Calculated properties

## NbPt2Ni (I4/mmm)
HISS results
elastic stiffness c13: 218.7 GPa
elastic stiffness c33: 422.3 GPa
elastic stiffness c44: 151.3 GPa
isotropic Poisson ratio (VRH): 0.305
longitudinal sound velocity vl (polycrystalline): 5.354 km s⁻¹
transverse acoustic velocity vT in polycrystalline form: 2.834 km s⁻¹

## tetragonal Mn2IrRu2PtAl2 (P-4m2), at the lattice parameters of Mn2IrCo2PtAl2
DFT (PBEsol) results
elastic stiffness c13: 246.5 GPa
elastic stiffness c33: 407.0 GPa
elastic stiffness c44: 182.7 GPa
largest on-site spin moment: 3.072 μ_B
isotropic Poisson ratio (VRH): 0.309
longitudinal sound velocity vl (polycrystalline): 6.196 km s⁻¹

## hexagonal ZrSe (P63/mmc)
SOGGA results
elastic stiffness c13: 96.42 GPa
elastic stiffness c33: 274.6 GPa
elastic stiffness c44: 153.6 GPa
isotropic Poisson ratio (VRH): 0.238
longitudinal sound velocity vl (polycrystalline): 5.802 km s⁻¹
transverse acoustic velocity vT in polycrystalline form: 3.403 km s⁻¹

## hexagonal IrPb (P63/mmc)
optB88-vdW results
elastic stiffness c13: 118.4 GPa
elastic stiffness c33: 201.0 GPa
elastic stiffness c44: 75.47 GPa
isotropic Poisson ratio (VRH): 0.360
longitudinal sound velocity vl (polycrystalline): 3.494 km s⁻¹
transverse acoustic velocity vT in polycrystalline form: 1.635 km s⁻¹

## rhombohedral RaSnCl6 (R-3)
DFT (PBEsol) results
elastic stiffness c13: 17.16 GPa
elastic stiffness c33: 68.55 GPa
elastic stiffness c44: 14.41 GPa
isotropic Poisson ratio (VRH): 0.278
longitudinal sound velocity vl (polycrystalline): 2.931 km s⁻¹
transverse acoustic velocity vT in polycrystalline form: 1.625 km s⁻¹

## tetragonal LiTaF6 (P42/mcm)
DFT (r2SCAN) results
elastic stiffness c13: 18.99 GPa
elastic stiffness c33: 59.53 GPa
elastic stiffness c44: 9.89 GPa
isotropic Poisson ratio (VRH): 0.346
longitudinal sound velocity vl (polycrystalline): 3.227 km s⁻¹
transverse acoustic velocity vT in polycrystalline form: 1.567 km s⁻¹

## rhombohedral CaPb2 (R-3m)
DFT (PBEsol) results
elastic stiffness c13: 23.12 GPa
elastic stiffness c33: 56.68 GPa
elastic stiffness c44: 24.79 GPa
isotropic Poisson ratio (VRH): 0.266
longitudinal sound velocity vl (polycrystalline): 2.747 km s⁻¹
transverse acoustic velocity vT in polycrystalline form: 1.550 km s⁻¹

## trigonal MgCd3SeTe3 (P3m1)
DFT (PBEsol) results
elastic stiffness c13: 29.69 GPa
elastic stiffness c33: 68.85 GPa
elastic stiffness c44: 10.91 GPa
isotropic Poisson ratio (VRH): 0.360
longitudinal sound velocity vl (polycrystalline): 3.360 km s⁻¹
transverse acoustic velocity vT in polycrystalline form: 1.571 km s⁻¹

## rhombohedral KZrS2 (R-3m)
DFT-LDA results
elastic stiffness c13: 42.43 GPa
elastic stiffness c33: 117.0 GPa
elastic stiffness c44: 48.83 GPa
isotropic Poisson ratio (VRH): 0.243
longitudinal sound velocity vl (polycrystalline): 5.705 km s⁻¹
transverse acoustic velocity vT in polycrystalline form: 3.322 km s⁻¹

## rhombohedral BaLa2SnO6 (R-3)
WC results
elastic stiffness c13: 35.79 GPa
elastic stiffness c33: 123.0 GPa
elastic stiffness c44: 29.29 GPa
isotropic Poisson ratio (VRH): 0.307
longitudinal sound velocity vl (polycrystalline): 4.805 km s⁻¹
transverse acoustic velocity vT in polycrystalline form: 2.536 km s⁻¹

## LaTlSeTe (R3m)
DFT (r2SCAN) results
elastic stiffness c13: 22.26 GPa
elastic stiffness c33: 45.04 GPa
elastic stiffness c44: 21.05 GPa
isotropic Poisson ratio (VRH): 0.267
longitudinal sound velocity vl (polycrystalline): 2.953 km s⁻¹
transverse acoustic velocity vT in polycrystalline form: 1.666 km s⁻¹

## rhombohedral NaLi2Rh3O6 (R-3)
DFT (PBEsol) results
elastic stiffness c13: 50.73 GPa
elastic stiffness c33: 221.6 GPa
elastic stiffness c44: 16.10 GPa
isotropic Poisson ratio (VRH): 0.343